DFT-LDA run on TaIrCu3Ni (R3m) (remark: doubtful: it includes the strain energy of another functional's geometry) finished: excess enthalpy over a mechanical mixture of F-43m TaIrCu4 and F-43m TaIrNi4 = 16.58 meV atom⁻¹